At the r2SCAN level, an O atom (bonded to 2 Ga and 1 Zn; 2.18 Å from the defect) at interstitial H (charge +1; as a hydroxyl; nearest metals Zn at 2.3 Å, Ga at 2.4 Å, Zn at 2.8 Å, Ga at 3.0 Å and Ga at 3.1 Å) in amorphous gallium zinc oxide with an atomic Ga:Zn ratio of 2:1 (remark: such values missed their lab check; a learned potential made the glass; the sign means little, as η is near 1) shows a C_Q (e²qQ/h) of ¹⁷O of -4.32 MHz and an asymmetry η<sub>Q</sub> of the quadrupole coupling tensor of 1. According to LAK on r2SCAN geometries, an O atom (bonded to 3 Ga; 3.70 Å from the defect) at an O vacancy (charge 0; the missing O was bonded to 1 In, 1 Ga and 1 Zn; nearest metals Ga at 1.6 Å, Zn at 1.8 Å, In at 2.5 Å, Zn at 3.2 Å and Ga at 3.3 Å) in amorphous In-Ga-Zn oxide (In:Ga:Zn = 1:2:1) (remark: such values missed their lab check; a learned potential made the glass) has a C_Q (e²qQ/h) of ¹⁷O of 4.90 MHz. At the HSE06 on r2SCAN geometries level, an O atom (bonded to 3 In; to 4 In without the defect; 2.48 Å from the defect) at interstitial H (charge -1; as H on metal; nearest metals In at 1.9 Å, In at 2.1 Å, Ga at 2.3 Å, Ga at 2.6 Å and In at 2.8 Å) in amorphous In-Ga-Zn oxide (In:Ga:Zn = 10:1:1) (remark: such values missed their lab check; a learned potential made the glass; usually not the lowest form at this charge) shows a C_Q (e²qQ/h) of ¹⁷O of 4.84 MHz. At the r2SCAN level, an O atom (neighbours Ga at 1.87 Å (which has 4 O), Ga at 1.93 Å (4 O), Ga at 1.95 Å (5 O); 2.26 Å from the defect) at an O vacancy (charge 0; the missing O was bonded to 1 In and 2 Ga; nearest metals Ga at 1.6 Å, Ga at 2.1 Å, In at 2.2 Å, Ga at 3.0 Å and Ga at 3.3 Å) in amorphous indium gallium oxide with an atomic In:Ga ratio of 1:5 (remark: such values missed their lab check; a learned potential made the glass) shows a C_Q (e²qQ/h) of ¹⁷O of 5.59 MHz and an asymmetry η<sub>Q</sub> of the quadrupole coupling tensor of 0.52.